Formula & Space group & Functional & Result \\
\hline
TaNbRu & P3m1 & r2SCAN meta-GGA & bare conduction-electron plasma energy Ep 4.83 eV; minimum unscreened plasma energy over polarizations 4.70 eV; lowest-energy plasmon 15.60 eV; αs (opaque sample) 36 %; T_lum (film thickness 10 nm) 9 %; bandwidth of hyperbolic dispersion 0.00 eV \\
AgMg3Zn2 & P4/mmm & r2SCAN meta-GGA & bare conduction-electron plasma energy Ep 7.74 eV; minimum unscreened plasma energy over polarizations 7.35 eV; lowest-energy plasmon 10.58 eV; plasmonic quality factor −ε1/ε2 at 633 nm 2.0; αs (opaque sample) 15 %; T_lum (film thickness 10 nm) 20 % \\
MgNiSi & I4/mmm & r2SCAN meta-GGA & bare conduction-electron plasma energy Ep 5.24 eV; minimum unscreened plasma energy over polarizations 3.27 eV; lowest-energy plasmon 16.72 eV; plasmonic quality factor −ε1/ε2 at 633 nm 0.29; αs (opaque sample) 43 %; T_lum (film thickness 10 nm) 39 % \\
Ba2CuSi & Amm2 & r2SCAN meta-GGA & bare conduction-electron plasma energy Ep 3.04 eV; minimum unscreened plasma energy over polarizations 1.73 eV; lowest-energy plasmon 8.79 eV; αs (opaque sample) 55 %; T_lum (film thickness 10 nm) 31 %; bandwidth of hyperbolic dispersion 0.00 eV \\
LaMg4Ni & Pmma & r2SCAN meta-GGA & bare conduction-electron plasma energy Ep 3.39 eV; minimum unscreened plasma energy over polarizations 2.77 eV; lowest-energy plasmon 11.41 eV; plasmonic quality factor −ε1/ε2 at 633 nm 0.57; αs (opaque sample) 35 %; T_lum (film thickness 10 nm) 26 % \\
Cu4Ni3Y2 & Fmmm & r2SCAN meta-GGA & bare conduction-electron plasma energy Ep 3.51 eV; minimum unscreened plasma energy over polarizations 3.05 eV; lowest-energy plasmon 11.19 eV; plasmonic quality factor −ε1/ε2 at 633 nm 0.40; αs (opaque sample) 38 %; T_lum (film thickness 10 nm) 31 % \\
IrPt & P4/nmm & r2SCAN meta-GGA & bare conduction-electron plasma energy Ep 7.59 eV; minimum unscreened plasma energy over polarizations 6.65 eV; plasmonic quality factor −ε1/ε2 at 633 nm 0.98; αs (opaque sample) 19 %; T_lum (film thickness 10 nm) 12 %; bandwidth of hyperbolic dispersion 0.00 eV \\
AgPt2Zn2 & P4/mbm & r2SCAN meta-GGA & bare conduction-electron plasma energy Ep 6.50 eV; minimum unscreened plasma energy over polarizations 6.12 eV; plasmonic quality factor −ε1/ε2 at 633 nm 0.79; αs (opaque sample) 32 %; T_lum (film thickness 10 nm) 34 %; bandwidth of hyperbolic dispersion 0.00 eV \\